First-principles data

Calculations on the gas-phase ligand exchange MoI4 + AlH3 → MoHI3 + AlH2I with ωB97X-D3(BJ) yield a Mo-H distance (new bond in the first product) of 1.65 Å, a Mo-H Mayer bond order (new bond in the first product) of 0.97, a Hirshfeld charge on the Mo in the first product of 0.36 e, a Al-I distance (new bond in the second product) of 2.45 Å, a Al-I Mayer bond order (new bond in the second product) of 1.20 and a Hirshfeld charge on the Al in the second product of 0.46 e.

With ωB97X-D3(BJ), we obtain for the gas-phase silylation MoH2Cp2 + SiH4 → MoH(SiH3)Cp2 + H2 a Mo-H distance (reacting bond in the first reactant) of 1.67 Å, a Mo-H Mayer bond order (reacting bond in the first reactant) of 0.84, a Hirshfeld charge on the Mo in the first reactant of 0.35 e, a H-Si distance (reacting bond in the second reactant) of 1.48 Å and a H-Si Mayer bond order (reacting bond in the second reactant) of 0.96.